When a nanosheet of MoSe2 is calculated with MS2, the orientationally averaged effective hole mass (harmonic average) is 0.614 m_0.